At the DD-PBE0 on HSE06 geometries level, the (F(C)–V(Si)) defect complex in 4H-SiC (space group P6_3mc) (4H, charge state -2, S = 1/2, hexagonal Si and quasi-cubic C sites, approximately C1 symmetry) shows a combined contribution of all carbon atoms to the net spin magnetisation of 0.93 electrons, a combined contribution of all fluorine atoms to the net spin magnetisation of 0.01 electrons and a combined contribution of all silicon atoms to the net spin magnetisation of 0.06 electrons. According to RPA+rSE@PBEsol//r2SCAN+rVV10, HF adsorbed on dried amorphous SiO2, with strained, exposed Si and 1.4 free OH per nm² (coverage 0.69 per nm², intact) (remark: not checked against measurements; one small patch, and a learned potential made the glass; the surface is metastable, as it has a lower form) has a ΔE_ads (negative means binding) of -0.74 eV. According to r2SCAN+rVV10, an adsorbed Co monomer on ML 1T-SnS2 (allowing chemical reaction with the surface) (remark: this method missed its lab check; it reacts with the surface, and a lower structure may well be missing) has an atomic binding energy to the surface, referenced to the atom in vacuum (positive if bound) of 3.97 eV. According to HSE06 on r2SCAN geometries, the extrinsic stacking fault on (111) in GaAs (space group F-43m) (remark: not checked against measurements) has a planar fault energy of 43.4 mJ/m². At the rev-vdW-DF2 level, the band of the Ge-Si stretch of SiH3 bonded to Ge (one mode per cell) at the reacting site before the step SiH3* → SiH* + H2(g) (at two bonded surface atoms (Ge-SiH3 and Ge-H)) on otherwise H-covered Ge(110) (1.4 nm² cell) (remark: not checked against measurements) shows an integrated IR absorption intensity per cell, polarised along the surface normal of 0.0 km/mol. At the DD-RSH-CAM level, As on Hf's site in HfSiO4 (space group I41/amd) shows a d_min(As–O), q = -2 of 2.17 angstrom, an arsenic displacement from the lattice site in the -2 charge state of 0.01 angstrom, a d_min(As–O), q = -3 of 2.13 angstrom and an arsenic displacement from the lattice site in the -3 charge state of 0.24 angstrom. At the r2SCAN + T-matrix and Boltzmann transport level, a Ni(C) center in cubic diamond (C) (defect conc. 1E20/cm3, q = -1, 3 unpaired e⁻, excl. free-carrier scattering) (remark: this method missed its lab check on dopants that give free carriers; leaves out scattering by the defect's spin or reorientation) shows a lattice contribution to the thermal conductivity at 200 K of 1020 W/m-K, a lattice contribution to the thermal conductivity at 400 K of 520 W/m-K and a lattice contribution to the thermal conductivity at 600 K of 441 W/m-K. At the r2SCAN level, Gd-doped polar orthorhombic Hf0.5Zr0.5O2 (Pca2₁) with Gd on 18.8% of cation sites and charge-compensating vacancies on 4.69% of O sites (zero stress, one Hf13Zr13Gd6O61 special quasirandom structure (SQS)) (remark: the polar phase is strongly distorted; a more distorted form of the stress-free polar phase is lower) shows a ⟨ε^S⟩, static relative permittivity of 25.4, a static relative permittivity εr along the long axis a at constant strain of 21.6, a low-frequency dielectric constant along [010], clamped cell of 24.9 and a static k value along the polar c axis at fixed strain of 29.7. At the ωB97M-V/SMD//B3LYP-D4 with 12 explicit outer waters and a learned potential's vibrations level, the aqueous conversion of [In(H3SiO4)(H2O)5]²⁺ (octahedral, singlet, ligand bound by 1 O, protonated at O ×3) to [In(H3SiO4)(H2O)6]²⁺ (pentagonal bipyramidal, singlet, ligand bound by 1 O, protonated at O ×3) (balanced by liquid water; ligand, in any protonation state: silicate) (remark: not checked against measurements; unsure by about 10 kJ/mol) shows a standard Gibbs energy difference (products − reactants) at 25 °C of 26.0 kJ mol⁻¹. According to PBE0-D3(BJ)//ωB97X-D3(BJ), the gas-phase dissociative ionization e⁻ + Ti(NMe2)2(OH)2 → Ti(NMe2)2(OH) + OH⁺ + 2 e⁻ (remark: not checked against measurements) has a minimum energy thermochemically required for the reaction at 0 K of 17.62 eV. According to r2SCAN+rVV10, one Ar atom in hydrogenated amorphous carbon (a-C:H) with 36% H (modelled as C96H54) (remark: not checked against measurements; the glass is a bond-switching model) has a median of ETS − E_gas for permeation over 5 cells (TS: highest point of the easiest path through the glass, gas: free-gas reference state) of 2.07 eV, a permeation barrier height ΔE‡ + ΔZPE (highest point of the easiest path through the glass minus the free gas, median of 5 cells) of 2.09 eV, a median migration energy Em of 5 model cells (deepest site to the peak of the lowest-barrier path across the glass) of 2.05 eV and a ZPE-corrected diffusion barrier (highest point on the lowest-barrier path through the glass, relative to the most stable site, median of 5 cells) of 2.07 eV. According to r2SCAN, C trapped at a vacancy of Al in Al3Sc (space group Pm-3m) (C next to 3 Al and 2 Sc, including the vacancy's formation, C taken from CH4 with release of H2, removed Al referred to the pure element) (remark: not checked against measurements) has a solution energy without ZPE correction of 3.71 eV and a ZPE-corrected solution energy of 3.15 eV. At the ωB97M-V//ωB97X-D3(BJ) level, the gas-phase ligand exchange SiBr4 + Zn(C2H5)2 → SiBr3CH2CH3 + Zn(C2H5)Br (remark: not checked against measurements) shows an enthalpy change from reactants to products at 298 K of -126.5 kJ mol⁻¹, a reaction Gibbs energy ΔrG at 100 °C and 1 bar of -130.1 kJ mol⁻¹, a reaction Gibbs energy ΔrG at 200 °C and 1 bar of -131.2 kJ mol⁻¹, a reaction Gibbs energy ΔrG at 300 °C and 1 bar of -132.3 kJ mol⁻¹ and a reaction Gibbs energy ΔrG at 400 °C and 1 bar of -133.4 kJ mol⁻¹. According to binary-encounter-Bethe (BEB) theory on Hartree-Fock orbitals with an ωB97M-V threshold, gaseous BCl2(O2CH) (name: dichloro(formato)borane) (remark: not checked against measurements) has an electron-impact ionization rate constant (Maxwellian EEDF, Te = 2 eV) of 1.1e-16 m³/s, an electron-impact ionization rate constant (Maxwellian EEDF, Te = 3 eV) of 1.2e-15 m³/s, an electron-impact ionization rate constant (Maxwellian EEDF, Te = 5 eV) of 1e-14 m³/s and an electron-impact ionization rate constant (Maxwellian EEDF, Te = 10 eV) of 6.4e-14 m³/s. At the rev-vdW-DF2 level, the dissociation of Zn(acac)* into Zn* and acac* on Ru(0001) (acac: acetylacetonate) (remark: this method missed its lab check; the saddle has no imaginary mode on a rigid slab) shows an activation energy from the adsorbed reactant of 0.10 eV. According to r2SCAN, a (212) twinning interface in monoclinic HfO2 has a r_max of interstitial sites (site centre to nearest nucleus) of 2.23 angstrom.